First-principles data

Mn2Rh3Ge (Cmmm) / r2SCAN meta-GGA / magnetic moment: 1.57 μB/atom
FePt4 (I4/m), (110) surface plane, 13.0 Å film / r2SCAN meta-GGA / magnetic moment: 0.99 μB/atom
VMoPt14 (P4/mmm) / r2SCAN meta-GGA / lattice constant a: 5.523 Å / lattice constant c: 7.942 Å
MnFe3PtNi3 (P4mm), (110) surface plane, 9.2 Å film / WC / magnetic moment: 1.86 μB/atom